DFT results

one-shot HSE06 on r²SCAN+rVV10 orbitals and geometries run on free-standing (011) slab of polar orthorhombic (Pca21) ZrO2 with 8 cation layers, Ps along c, 1 × (NH2⁻ on the + face, H⁺ on the − face) adsorbed per cell of area 38 Å² (remark: not checked against measurements) finished: E_surf (mean of both faces, relative to the crystal and free NH3 at 0 K) = 1.2 J m⁻², energy above the monoclinic bulk (space group P21/c), with NH3 referenced to the free molecule at 0 K = 414.2 meV per cation, bulk energy difference ΔE, parent phase minus monoclinic (P21/c) phase = 62.4 meV per cation
HSE06 on r²SCAN+rVV10 geometries run on free-standing (110) slab of tetragonal (P42/nmc) Hf0.5Zr0.5O2 with 2 cation layers, orientation given for a 3.6 × 3.6 × 5.2 Å bulk cell, Hf planes alternating with Zr planes, adsorbate-free, no symmetry breaking allowed (remark: not checked against measurements; keeps its phase only while its symmetry is held) finished: E_surf (mean of both faces) = 2.9 J m⁻², ΔE vs. bulk monoclinic (P21/c) = 2518.2 meV per cation, size of the vacuum-level shift from one face to the other = 0.00 eV